Simulation summary

We ran DD-PBE0 + transition-state theory with r2SCAN prefactors on an O vacancy in amorphous In-Zn oxide (In:Zn = 2:1) (168-atom sample no. 5) (remark: a learned potential made the glass; not checked against measurements; corrected for the glass's own relaxation) and found that its base-10 logarithm of the diffusivity prefactor D$_{0}$ in cm²/s in the +2 charge state, 100–400 °C is -0.4. We ran DD-PBE0 + transition-state theory with r2SCAN prefactors on a-In-Ga-Zn-O (In:Ga:Zn = 5:1:3) containing an H_i defect (168-atom sample no. 1) (remark: a learned potential made the glass; the activation energy is too high, to judge by measurements) and found that its base-10 logarithm of the diffusivity prefactor D$_{0}$ in cm²/s in the +1 charge state, 100–400 °C is -1.3. We ran HSE06 + transition-state theory with r2SCAN prefactors on a-In-Ga-Zn-O (In:Ga:Zn = 1:3:6) containing an H_i defect (154-atom sample no. 6) (remark: a learned potential made the glass; the activation energy is too high, to judge by measurements) and found that its base-10 logarithm of the diffusivity prefactor D$_{0}$ in cm²/s in the +1 charge state, 100–400 °C is -1.7. We ran r2SCAN + transition-state theory on a-In$_{2}$O$_{3}$:H_i (180-atom sample no. 5) (remark: a learned potential made the glass; the activation energy is too high, to judge by measurements) and found that its base-10 logarithm of the diffusivity prefactor D$_{0}$ in cm²/s in the +1 charge state, 100–400 °C is -1.5. We ran DD-PBE0 + transition-state theory with r2SCAN prefactors on a-InGaZnO$_{4}$:H_i (168-atom sample no. 2) (remark: a learned potential made the glass; the activation energy is too high, to judge by measurements) and found that its base-10 logarithm of the diffusivity prefactor D$_{0}$ in cm²/s in the +1 charge state, 100–400 °C is -2.1. When a-Ga-Zn-O (Ga:Zn = 1:5) containing an H_i defect (150-atom sample no. 1) is calculated with HSE06 (relaxed in HSE06) + transition-state theory with r2SCAN prefactors (remark: a learned potential made the glass; the activation energy is too high, to judge by measurements), the base-10 logarithm of the diffusivity prefactor D$_{0}$ in cm²/s in the +1 charge state, 100–400 °C is -0.5.